Simulation summary

## transition state for diffusion of F into the Si/Ti-terminated C54-TiSi2(131) surface, axes a < b < c, the most weakly bound atom of an adsorbed layer of 9.5 F atoms/nm² (7 per cell), with the others left on the surface, between its most stable site on the surface and that up to 2.15 Å deep
rev-vdW-DF2 results
remark: the saddle leads to a state with another adatom moved
Δr_max of the host atoms (due to all F in the cell): 0.61 Å
host deformation energy E_def (per cell, all F atoms combined): 2.26 eV

## the transition state for diffusion of B into the Si-terminated tetragonal WSi2(112) surface, 1.2 B atoms/nm², between its most stable site on the surface and that up to 2.15 Å deep
rev-vdW-DF2 results
greatest distance moved by a host atom: 1.42 Å
deformation energy E_def of the host lattice: 1.43 eV

## interstitial F atom beneath the Rh(100) surface, 1.7 F atoms/nm², lowest-energy site 2.15–4.3 Å below the surface
rev-vdW-DF2 results
greatest distance moved by a host atom: 0.50 Å
deformation energy E_def of the host lattice: 2.86 eV

## transition state for diffusion of F into the Ru/Si-terminated CsCl-type RuSi(110) surface, Γ_F = 9.6 nm⁻² (7 atoms per cell), only the most weakly bound adatom displaced, between the most stable site 0–2.15 Å deep and the most stable site 2.15–4.3 Å deep
rev-vdW-DF2 results
remark: the saddle leads to a state with a displaced host atom
Δr_max of the host atoms (due to all F in the cell): 1.37 Å
host deformation energy E_def (per cell, all F atoms combined): 8.03 eV